| crystal | symmetry | case | theory | average nearest-neighbour interatomic distance [Å] | distance between the top and bottom atomic planes of the slab [Å] | minimum distance between any two atoms [Å] |
|---|---|---|---|---|---|---|
| (010) monoclinic AuNaSe2 surface | P21/c, #14 | 16.7 Å film | r2SCAN | 2.584 | 15.41 | 2.359 |